Within harmonic transition-state theory on optB88-vdW//rev-vdW-DF2, the reaction Mo(N(CH3)2)* → Mo(CH3NCH2)* + H* on Si-terminated hexagonal MoSi2(10-11) (remark: the same calculation in rev-vdW-DF2 missed its lab check on barriers; the surface itself rearranges; the barrier may be too low, as DFT didn't follow the whole path) is found to have a 200 °C forward rate constant, log10(k/s⁻¹) of 5.3, a 300 °C forward rate constant, log10(k/s⁻¹) of 6.6, a 400 °C forward rate constant, log10(k/s⁻¹) of 7.5 and a log₁₀(k_−1/s⁻¹), reverse step, per site with θ = 1 for each reacting adsorbate, T = 300 °C of 8.6. the decomposition CH2NH* → CH2N* + H* over Si-terminated PtSi(011), indexed with b < a < c was studied in harmonic transition-state theory on rev-vdW-DF2 (remark: this method missed its lab check on barriers), where its 200 °C forward rate constant, log10(k/s⁻¹) equals -0.3, its 300 °C forward rate constant, log10(k/s⁻¹) equals 2.1, its 400 °C forward rate constant, log10(k/s⁻¹) equals 3.9, its log₁₀(k_−1/s⁻¹), reverse step, per site with θ = 1 for each reacting adsorbate, T = 300 °C equals 2.2 and its log10 of the reactive uptake coefficient per gas-surface collision at T = 300 °C equals 0.0. the reaction Al(dmap)* → Al* + dmap* on Cu(111) (dmap: 1-dimethylamino-2-propoxide) was studied in harmonic transition-state theory on optB88-vdW//rev-vdW-DF2 (remark: the same calculation in rev-vdW-DF2 missed its lab check on barriers; the saddle has no imaginary mode on a rigid slab; DFT didn't follow the whole path), where its 200 °C forward rate constant, log10(k/s⁻¹) equals -9.0, its 300 °C forward rate constant, log10(k/s⁻¹) equals -5.3, its 400 °C forward rate constant, log10(k/s⁻¹) equals -2.7 and its log₁₀(k_−1/s⁻¹), reverse step, per site with θ = 1 for each reacting adsorbate, T = 300 °C equals 10.3. the reaction cyclo[C(CHCH3)CHCHCHCH]* + O* → cyclo[C(CHCH2)CHCHCHCH]* + OH* on Ru(10-11) was studied in harmonic transition-state theory on r²SCAN+rVV10//rev-vdW-DF2 (remark: the same calculation in rev-vdW-DF2 missed its lab check on barriers), where its log10 k_fwd (s⁻¹ per site, unit coverages) at 200 °C equals 0.6, its log10 k_fwd (s⁻¹ per site, unit coverages) at 300 °C equals 2.7, its log10 k_fwd (s⁻¹ per site, unit coverages) at 400 °C equals 4.2 and its log₁₀(k_−1/s⁻¹), reverse step, per site with θ = 1 for each reacting adsorbate, T = 300 °C equals 3.4. OSiO_ad → SiO_ad + O_ad on Al-terminated γ-TiAl (110) was studied in harmonic transition-state theory on optB88-vdW//rev-vdW-DF2 (remark: the same calculation in rev-vdW-DF2 missed its lab check on barriers), where its 200 °C forward rate constant, log10(k/s⁻¹) equals 9.4, its 300 °C forward rate constant, log10(k/s⁻¹) equals 10.0, its 400 °C forward rate constant, log10(k/s⁻¹) equals 10.5 and its log₁₀(k_−1/s⁻¹), reverse step, per site with θ = 1 for each reacting adsorbate, T = 300 °C equals 6.1. *AlH3Br + *TaBr4 → *TaHBr4 + *AlH2Br on Al-terminated Al3Ta(110) was studied in harmonic transition-state theory on rev-vdW-DF2 (remark: this method missed its lab check on barriers), where its log10 k_fwd (s⁻¹ per site, unit coverages) at 200 °C equals 2.9, its log10 k_fwd (s⁻¹ per site, unit coverages) at 300 °C equals 4.7, its log10 k_fwd (s⁻¹ per site, unit coverages) at 400 °C equals 6.0 and its log₁₀(k_−1/s⁻¹), reverse step, per site with θ = 1 for each reacting adsorbate, T = 300 °C equals 6.0. Within harmonic transition-state theory on r²SCAN+rVV10//rev-vdW-DF2, Mo(CH2CHCH2)2(ads) → Mo(CH2CHCH2)(ads) + CH2CHCH2(ads) on Mo(110) (remark: the same calculation in rev-vdW-DF2 missed its lab check on barriers) is found to have a 200 °C forward rate constant, log10(k/s⁻¹) of 1.1, a 300 °C forward rate constant, log10(k/s⁻¹) of 3.3, a 400 °C forward rate constant, log10(k/s⁻¹) of 4.8 and a log₁₀(k_−1/s⁻¹), reverse step, per site with θ = 1 for each reacting adsorbate, T = 300 °C of 6.4. SiI3* → SiI2* + I* on the Si-terminated C54-TiSi2(111) surface was studied in harmonic transition-state theory on rev-vdW-DF2 (remark: this method missed its lab check on barriers), where its 200 °C forward rate constant, log10(k/s⁻¹) equals 11.5, its 300 °C forward rate constant, log10(k/s⁻¹) equals 11.7, its 400 °C forward rate constant, log10(k/s⁻¹) equals 11.8 and its log₁₀(k_−1/s⁻¹), reverse step, per site with θ = 1 for each reacting adsorbate, T = 300 °C equals 9.7. Within harmonic transition-state theory on rev-vdW-DF2, C2H4* → CH2CH* + H* on Al/Sc-terminated Al3Sc(111) (remark: this method missed its lab check on barriers) is found to have a 200 °C forward rate constant, log10(k/s⁻¹) of 3.7, a 300 °C forward rate constant, log10(k/s⁻¹) of 5.3, a 400 °C forward rate constant, log10(k/s⁻¹) of 6.5, a log₁₀(k_−1/s⁻¹), reverse step, per site with θ = 1 for each reacting adsorbate, T = 300 °C of 5.8 and a log10 of the reactive uptake coefficient per gas-surface collision at T = 300 °C of -3.0. Within harmonic transition-state theory on RPBE//rev-vdW-DF2, splitting of chemisorbed SiClOH into adsorbed SiOH and a chlorine adatom on Si-terminated Mo5Si3(110) is found to have a 200 °C forward rate constant, log10(k/s⁻¹) of 3.1, a 300 °C forward rate constant, log10(k/s⁻¹) of 4.8, a 400 °C forward rate constant, log10(k/s⁻¹) of 5.9 and a log₁₀(k_−1/s⁻¹), reverse step, per site with θ = 1 for each reacting adsorbate, T = 300 °C of 3.5. BHBr2* → BBr2* + H* on W(110) was studied in harmonic transition-state theory on RPBE//rev-vdW-DF2, where its 200 °C forward rate constant, log10(k/s⁻¹) equals 9.3, its 300 °C forward rate constant, log10(k/s⁻¹) equals 10.1, its 400 °C forward rate constant, log10(k/s⁻¹) equals 10.7, its log₁₀(k_−1/s⁻¹), reverse step, per site with θ = 1 for each reacting adsorbate, T = 300 °C equals 9.7 and its log10 of the reactive uptake coefficient per gas-surface collision at T = 300 °C equals 0.0. Within harmonic transition-state theory on optB88-vdW//rev-vdW-DF2, splitting of chemisorbed SiHCl into adsorbed SiCl and a hydrogen adatom on Si-terminated TaSi2(10-12) (remark: the same calculation in rev-vdW-DF2 missed its lab check on barriers) is found to have a 200 °C forward rate constant, log10(k/s⁻¹) of 13.0, a 300 °C forward rate constant, log10(k/s⁻¹) of 13.0, a 400 °C forward rate constant, log10(k/s⁻¹) of 13.1 and a log₁₀(k_−1/s⁻¹), reverse step, per site with θ = 1 for each reacting adsorbate, T = 300 °C of 10.6. Within harmonic transition-state theory on rev-vdW-DF2, the reaction Ti(CH3CH(CH3)O)3(CH3C(CH3)O)* → Ti(CH3CH(CH3)O)3* + CH3C(CH3)O* on Al-terminated Al3Ti(110) (remark: this method missed its lab check on barriers) is found to have a 200 °C forward rate constant, log10(k/s⁻¹) of 2.6, a 300 °C forward rate constant, log10(k/s⁻¹) of 4.5, a 400 °C forward rate constant, log10(k/s⁻¹) of 5.8 and a log₁₀(k_−1/s⁻¹), reverse step, per site with θ = 1 for each reacting adsorbate, T = 300 °C of 7.1. Within harmonic transition-state theory on optB88-vdW//rev-vdW-DF2, dissociation of adsorbed CH2C(CH2)NH into CH2C(CH2)N* and H* on Al-terminated θ-CuAl2(001) (remark: the same calculation in rev-vdW-DF2 missed its lab check on barriers; the surface itself rearranges) is found to have a 200 °C forward rate constant, log10(k/s⁻¹) of 0.2, a 300 °C forward rate constant, log10(k/s⁻¹) of 2.5, a 400 °C forward rate constant, log10(k/s⁻¹) of 4.1 and a log₁₀(k_−1/s⁻¹), reverse step, per site with θ = 1 for each reacting adsorbate, T = 300 °C of -0.4. c-[CCCH2CH2CCH(O)CH2CH2]* + O* → c-[CCCH2CH2CH(O)CCHCH2]* + OH* on Ir(211) was studied in harmonic transition-state theory on RPBE//rev-vdW-DF2, where its log10 k_fwd (s⁻¹ per site, unit coverages) at 200 °C equals -4.4, its log10 k_fwd (s⁻¹ per site, unit coverages) at 300 °C equals -1.3, its log10 k_fwd (s⁻¹ per site, unit coverages) at 400 °C equals 0.8 and its log₁₀(k_−1/s⁻¹), reverse step, per site with θ = 1 for each reacting adsorbate, T = 300 °C equals -4.0. Within harmonic transition-state theory on RPBE//rev-vdW-DF2, AlFI3* → AlI3* + F* on Al/Ir-terminated IrAl(110) (remark: a bond is so stretched that an adsorbate may be little more than its pieces; the barrier may be far too high, as the path may not begin at the reactant's lowest pose; only an estimate, as no saddle converged) is found to have a 200 °C forward rate constant, log10(k/s⁻¹) of -5.9, a 300 °C forward rate constant, log10(k/s⁻¹) of -2.7 and a 400 °C forward rate constant, log10(k/s⁻¹) of -0.4. the reaction Ti(CH3CH(CH3)O)4(NH2)* → Ti(CH3CH(CH3)O)4(NH)* + H* on N/Ti-terminated TiN(100) was studied in harmonic transition-state theory on optB88-vdW//rev-vdW-DF2 (remark: the same calculation in rev-vdW-DF2 missed its lab check on barriers), where its 200 °C forward rate constant, log10(k/s⁻¹) equals -0.4, its 300 °C forward rate constant, log10(k/s⁻¹) equals 2.0, its 400 °C forward rate constant, log10(k/s⁻¹) equals 3.7 and its log₁₀(k_−1/s⁻¹), reverse step, per site with θ = 1 for each reacting adsorbate, T = 300 °C equals 7.3. the reaction Nb(N(CH3)2)* + H* → Nb* + HN(CH3)2* on Si-terminated NbSi2(10-12) was studied in harmonic transition-state theory on rev-vdW-DF2 (remark: this method missed its lab check on barriers), where its log10 k_fwd (s⁻¹ per site, unit coverages) at 200 °C equals -6.5, its log10 k_fwd (s⁻¹ per site, unit coverages) at 300 °C equals -3.2 and its log10 k_fwd (s⁻¹ per site, unit coverages) at 400 °C equals -0.8. Within harmonic transition-state theory on RPBE//rev-vdW-DF2, the formation of Mo(NH)I3* and H* from Mo(NH2)I3* on the Mo/N-terminated β-Mo2N(001) slab (remark: the program warned about an electronic state; close to its periodic image, so may depend on the cell's size) is found to have a 200 °C forward rate constant, log10(k/s⁻¹) of 2.0, a 300 °C forward rate constant, log10(k/s⁻¹) of 4.0 and a 400 °C forward rate constant, log10(k/s⁻¹) of 5.5. Within harmonic transition-state theory on optB88-vdW//rev-vdW-DF2, splitting of chemisorbed NiCl2 into adsorbed NiCl and a chlorine adatom on Si-terminated NiSi2(111) (remark: the same calculation in rev-vdW-DF2 missed its lab check on barriers; it probably has a faster way to split) is found to have a 200 °C forward rate constant, log10(k/s⁻¹) of 11.4, a 300 °C forward rate constant, log10(k/s⁻¹) of 11.5, a 400 °C forward rate constant, log10(k/s⁻¹) of 11.6, a log₁₀(k_−1/s⁻¹), reverse step, per site with θ = 1 for each reacting adsorbate, T = 300 °C of 4.7 and a log10 of the reactive uptake coefficient per gas-surface collision at T = 300 °C of 0.0. the reaction Co(tmeda)Cl* → CoCl* + tmeda* on Al/Co-terminated CoAl(110) (tmeda: tetramethylethylenediamine) was studied in harmonic transition-state theory on rev-vdW-DF2 (remark: this method missed its lab check on barriers; only an estimate, as no saddle converged), where its 200 °C forward rate constant, log10(k/s⁻¹) equals 7.1, its 300 °C forward rate constant, log10(k/s⁻¹) equals 8.1 and its 400 °C forward rate constant, log10(k/s⁻¹) equals 8.8. Within harmonic transition-state theory on optB88-vdW//rev-vdW-DF2, the reaction Ru(dmbd)(CO)3* → Ru(CO)3* + dmbd* on Al-terminated RuAl(100) (dmbd: 2,3-dimethylbutadiene) (remark: the same calculation in rev-vdW-DF2 missed its lab check on barriers; DFT didn't follow the whole path) is found to have a 200 °C forward rate constant, log10(k/s⁻¹) of 9.4, a 300 °C forward rate constant, log10(k/s⁻¹) of 10.1, a 400 °C forward rate constant, log10(k/s⁻¹) of 10.6, a log₁₀(k_−1/s⁻¹), reverse step, per site with θ = 1 for each reacting adsorbate, T = 300 °C of -15.4 and a log10 of the reactive uptake coefficient per gas-surface collision at T = 300 °C of 0.0. the reaction SiClOH* → SiOH* + Cl* on Si-terminated Mo3Si(110) was studied in harmonic transition-state theory on optB88-vdW//rev-vdW-DF2 (remark: the same calculation in rev-vdW-DF2 missed its lab check on barriers), where its 200 °C forward rate constant, log10(k/s⁻¹) equals 9.8, its 300 °C forward rate constant, log10(k/s⁻¹) equals 10.4, its 400 °C forward rate constant, log10(k/s⁻¹) equals 10.9 and its log₁₀(k_−1/s⁻¹), reverse step, per site with θ = 1 for each reacting adsorbate, T = 300 °C equals 10.7. Within harmonic transition-state theory on rev-vdW-DF2, the reaction TaBr* → Ta* + Br* on N-terminated ε-TaN(10-11) (remark: this method missed its lab check on barriers) is found to have a 200 °C forward rate constant, log10(k/s⁻¹) of 6.6, a 300 °C forward rate constant, log10(k/s⁻¹) of 7.6, a 400 °C forward rate constant, log10(k/s⁻¹) of 8.3 and a log₁₀(k_−1/s⁻¹), reverse step, per site with θ = 1 for each reacting adsorbate, T = 300 °C of 11.1. CH2N* → HCN* + H* on Hf/N-terminated HfN(100) was studied in harmonic transition-state theory on r²SCAN+rVV10//rev-vdW-DF2 (remark: the same calculation in rev-vdW-DF2 missed its lab check on barriers; the program warned about an electronic state), where its 200 °C forward rate constant, log10(k/s⁻¹) equals 8.7, its 300 °C forward rate constant, log10(k/s⁻¹) equals 9.1, its 400 °C forward rate constant, log10(k/s⁻¹) equals 9.5 and its log₁₀(k_−1/s⁻¹), reverse step, per site with θ = 1 for each reacting adsorbate, T = 300 °C equals 5.7. Within harmonic transition-state theory on optB88-vdW//rev-vdW-DF2, the fragmentation of cyclo[C(CH2CH3)(SiI3)CHCHCHCH] into EtCp and SiI3 (all species adsorbed) on the (100) plane of delta-phase Ni2Si (Ni termination, axes ordered b < a < c) (remark: the same calculation in rev-vdW-DF2 missed its lab check on barriers; the path may rise further; only an estimate, as no saddle converged; further bonds break past the saddle) is found to have a 200 °C forward rate constant, log10(k/s⁻¹) of 9.4, a 300 °C forward rate constant, log10(k/s⁻¹) of 9.8, a 400 °C forward rate constant, log10(k/s⁻¹) of 10.2, a log₁₀(k_−1/s⁻¹), reverse step, per site with θ = 1 for each reacting adsorbate, T = 300 °C of -11.0 and a log10 of the reactive uptake coefficient per gas-surface collision at T = 300 °C of 0.0. Within harmonic transition-state theory on r²SCAN+rVV10//rev-vdW-DF2, CH3CH2CHC* → CH2CH2CHC* + H* on Rh(211) (remark: the same calculation in rev-vdW-DF2 missed its lab check on barriers; the slab's lower magnetic state isn't used) is found to have a 200 °C forward rate constant, log10(k/s⁻¹) of 7.6, a 300 °C forward rate constant, log10(k/s⁻¹) of 8.4, a 400 °C forward rate constant, log10(k/s⁻¹) of 8.9 and a log₁₀(k_−1/s⁻¹), reverse step, per site with θ = 1 for each reacting adsorbate, T = 300 °C of 6.6. AlH(CH3)2* + RhCl(CO)2* → AlH(CH3)2Cl* + Rh(CO)2* on RhAl(110) (Al/Rh termination) was studied in harmonic transition-state theory on rev-vdW-DF2 (remark: this method missed its lab check on barriers; a bond is so stretched that an adsorbate may be little more than its pieces; the barrier may be far too high, as the path may not begin at the reactant's lowest pose), where its log10 k_fwd (s⁻¹ per site, unit coverages) at 200 °C equals 9.0, its log10 k_fwd (s⁻¹ per site, unit coverages) at 300 °C equals 9.7, its log10 k_fwd (s⁻¹ per site, unit coverages) at 400 °C equals 10.3 and its log₁₀(k_−1/s⁻¹), reverse step, per site with θ = 1 for each reacting adsorbate, T = 300 °C equals 3.6. the surface step Ni(CH2CHCH2)* + H* → Ni* + CH3CHCH2* on the Ni/Si-terminated NiSi(111) surface was studied in harmonic transition-state theory on rev-vdW-DF2 (remark: this method missed its lab check on barriers; the saddle is only one stage's, and another may be higher; DFT didn't follow the whole path), where its log10 k_fwd (s⁻¹ per site, unit coverages) at 200 °C equals 0.2, its log10 k_fwd (s⁻¹ per site, unit coverages) at 300 °C equals 2.5, its log10 k_fwd (s⁻¹ per site, unit coverages) at 400 °C equals 4.2 and its log₁₀(k_−1/s⁻¹), reverse step, per site with θ = 1 for each reacting adsorbate, T = 300 °C equals 3.5. CHC(C)NH2* → CC(C)NH2* + H* on Co(0001) was studied in harmonic transition-state theory on optB88-vdW//rev-vdW-DF2 (remark: the same calculation in rev-vdW-DF2 missed its lab check on barriers), where its 200 °C forward rate constant, log10(k/s⁻¹) equals 6.9, its 300 °C forward rate constant, log10(k/s⁻¹) equals 8.0, its 400 °C forward rate constant, log10(k/s⁻¹) equals 8.8 and its log₁₀(k_−1/s⁻¹), reverse step, per site with θ = 1 for each reacting adsorbate, T = 300 °C equals 8.6. Within harmonic transition-state theory on r²SCAN+rVV10//rev-vdW-DF2, dissociation of adsorbed CH3CHCH into CH2CHCH* and H* on Si-terminated t-WSi2(112) (tetragonal) (remark: the same calculation in rev-vdW-DF2 missed its lab check on barriers) is found to have a 200 °C forward rate constant, log10(k/s⁻¹) of 6.1, a 300 °C forward rate constant, log10(k/s⁻¹) of 7.1, a 400 °C forward rate constant, log10(k/s⁻¹) of 7.8 and a log₁₀(k_−1/s⁻¹), reverse step, per site with θ = 1 for each reacting adsorbate, T = 300 °C of 3.3. Within harmonic transition-state theory on optB88-vdW//rev-vdW-DF2, PO* → O* + P* on Si-terminated CoSi2(111) (remark: the same calculation in rev-vdW-DF2 missed its lab check on barriers) is found to have a 200 °C forward rate constant, log10(k/s⁻¹) of 3.9, a 300 °C forward rate constant, log10(k/s⁻¹) of 5.5, a 400 °C forward rate constant, log10(k/s⁻¹) of 6.6 and a log₁₀(k_−1/s⁻¹), reverse step, per site with θ = 1 for each reacting adsorbate, T = 300 °C of 9.0.